Simulation summary

Formula  Space group  System  Method  Remark  Result
Ta_4/TiN(111)-Ti (clean surface, Ti-terminated)  -  most stable flat-lying geometry  GGA-PBEsol  includes a change of the slab's own moment; the slab's magnetism may be an artefact  minimum Ta-Ta interatomic distance in the cluster 2.56 Å; d_min to surface Ti 2.63 Å; Bader net charge on the supported cluster (positive = electron-deficient) -1.88 e; net spin magnetization of the cluster by Hirshfeld partitioning 0.0 Bohr magnetons; cluster–substrate binding energy excluding the relaxation of the detached cluster (positive = bound) 14.67 eV
sixfold-coordinated site on GaF3(01-12)  -  reaction Ga(CH3)3* → Ga vacancy + Ga(CH3)3(g) at a top Ga atom (originally bonded to 6 F), cell area 2.01 nm²  HSE06-D3(BJ)//r2SCAN+rVV10  not checked against measurements; a state may be metastable  etch product desorption energy 2.84 eV
oxygen-transfer redox reaction Ni(CO)3(g) + N2O(g) → NiO(CO)3(g) + N2(g)  -  -  PBE0-D3(BJ)//ωB97X-D3(BJ)  the same calculation in ωB97M-V missed its lab check on transition metals' reaction enthalpies; a species has a lower, rearranged form  ΔH of reaction at 298 K 18.1 kJ/mol
RuTi  Pm-3m  Co on the Ti site (Co(Ti))  PBEsol on r2SCAN geometries  not checked against measurements  defect formation energy of dissolved Co, chemical potentials fixed by bulk Co and bulk Ti 2.25 eV
neutral loss of OH on electron ionization of gaseous MoCl5(OH) (products: MoCl5⁺ + OH + 2 e⁻)  -  -  ωB97M-V//ωB97X-D3(BJ)  not checked against measurements  thermodynamic threshold energy at 0 K 11.16 eV
gas-phase reaction SnMe(NMe2)3 + H2O → Sn(NMe2)3(OH) + CH4  -  -  transition-state theory on PBE0-D3(BJ)  not checked against measurements; the barrier from the reactants' complex may be much higher  log10 of the rate per molecule in s⁻¹ at a co-reactant partial pressure of 100 Pa and 200 °C -11.9; log10 of the rate per molecule in s⁻¹ at a co-reactant partial pressure of 100 Pa and 300 °C -9.4; log10 of the rate per molecule in s⁻¹ at a co-reactant partial pressure of 100 Pa and 400 °C -7.7
Sc at the Σ3 (111)[1-10] symmetric tilt grain boundary in fcc Cu  -  one solute atom per 0.66 nm²  r²SCAN  only its sign was checked against measurements  Rice-Wang strengthening energy per solute atom (positive = strengthening, negative = embrittling), solute in its most stable site on either fracture surface -0.60 eV; change in work of separation per unit area (solute at its most stable site on either fracture surface) -0.14 J m⁻²
polar orthorhombic (Pca21) ZrO2 with Ti on 6.25% of the cation sites  -  (111) film at 0% biaxial strain, one quasi-random Zr30Ti2O64 cell, uniform polarization reversal through the tetragonal structure  HSE06 on r2SCAN+rVV10 geometries  -  theoretical band gap E_g (at the transition state) 4.8 eV
initially bare Si(100), with buckled dimers (p(2×2)), after adsorbing 13.5 Br per nm²  -  1.18 nm² cell  r2SCAN+rVV10  a rebuilt layer, which a real surface needn't reach  average Bader charge before modification on lifted surface Si bonded to 3 added Br -0.02 e; mean q_Bader(Si) after modification, lifted surface Si bonded to 3 added Br atoms 1.97 e
reaction of NH3 with GeH2(SiH3)2 in water to give GeH2(NH2)(SiH3) and SiH4  -  non-ionized species at 1 mol·L⁻¹ in pure water, solvent not modeled explicitly  ωB97M-V/C-PCM//B3LYP-D4  checked against only a few measurements  change in Gibbs energy on reaction at 25 °C 26.1 kJ/mol
MoP  P-6m2  freestanding 0.48-nm-thick (0001)-oriented thin film, 3-layer slab, Mo-terminated on both sides  PBEsol on rescaled r2SCAN geometries  -  electronic density of states at the Fermi energy, N(E_F) 0.816 states/(eV atom)
clean (110) surface of tantalum  -  O atom (in OH; bonded to H, and to 3 Ta of the surface) of reacted acetic acid (split into C2H3O (on Ta) and OH (on Ta)), adsorbed at a surface density of 0.81 × 10¹⁴ per cm²  r2SCAN ΔSCF on r2SCAN+rVV10 geometries  other products may be lower  O 1s binding energy (referenced to the Fermi level, calibrated to one measured line) 532.77 eV